First-principles data

Q: What does HSE06 give for Pd on Mg's site in MgO (space group Fm-3m) (charge -1, spin 1/2, about D4h symmetry, nucleus: Mg with 6 O at 1.99 to 2.12 Å, 4.23 Å from the atom with the most spin, mean of 4 alike)?
A: The ²⁵Mg quadrupolar coupling constant CQ is -5.47 MHz, the η is 0.08, the net unpaired spin inside the atomic Voronoi polyhedron is 0.005 electrons, the Ns↑ − Ns↓ in the atom's PAW sphere is 0.001 electrons, the integrated p spin density inside the atomic PAW sphere is 0.001 electrons and the d contribution to the site's PAW-sphere spin magnetisation is 0.001 electrons.

Q: What does PBEsol on HSE06 geometries give for Mg on Si's site next to interstitial F in 4H-SiC (space group P63mc) (4H polytype, charge +1, spin 1, on the quasi-cubic site of Si, about Cs symmetry, nucleus: Mg with 1 F at 1.78 Å, 4 C at 2.03 to 2.23 Å and 3 Si at 2.55 to 2.58 Å, part of the defect, 2.12 Å from the atom with the most spin)?
A: The ²⁵Mg quadrupolar coupling constant CQ is 3.63 MHz and the net unpaired spin inside the atomic Voronoi polyhedron is 0.080 electrons.